DFT results

SrCaPd2CuGe3 (space group P1), +1% uniaxial strain along [001] by DFT-r2SCAN => longest distance from Cu to its first shell of neighbours 2.424 Å, mean transverse strain -0.483 %